Task: estimate the r2SCAN+U result for fresnoite-type V3K2O8.
Answer: bulk elastic modulus 39 GPa